Zn2CdS3 (Cmc2_1, No. 36), (100) facet, d_slab = 5.9 Å by PBE -> ionisation energy 6.40 eV
gamma-Ge3N4 (Fd-3m), Al substituting for Ge (4-fold site), 1 in 12 by PBEsol -> cell parameter a 8.254 Å, ⟨d⟩ from the doped site to its 4 NNs 1.912 Å, change in cell volume per atom 0.199 %
InGaO3 (R-3), (0001) surface, 14.1 Å film by PBEsol -> surface formation energy 1.19 J/m^2
SrAlSi (P-6m2, No. 187), (11-20) facet, d_slab = 10.6 Å by WC -> calculated VBM–CBM gap 0.00 eV [experiment: bulk SrAlSi (phase not stated): band gap 0 eV (a metal, no gap)]
VWS4 (P-6m2, No. 187) by PBE+D3(BJ) -> DOS within ~0.4 eV of E_F 0.295 states/eV per atom, spin polarization P close to the Fermi level -19.37 %, maximum site-projected spin moment 0.694 Bohr magnetons
LaAgCu (P-6m2, No. 187) by MACE-MPA-0 (machine-learned potential) -> V/N 23.2 Å³ per atom
Mg2SnSiN4 (I-4, No. 82), neutral Mg_i center, 32-atom simulation cell by PBE0@PBE (remark: doubtful) -> calculated widest gap in the density of states around E_F 2.164 eV
PbZnO2 (P4mm, No. 99), isolated sheet, 1 ML by LDA -> calculated E_g (direct) 3.367 eV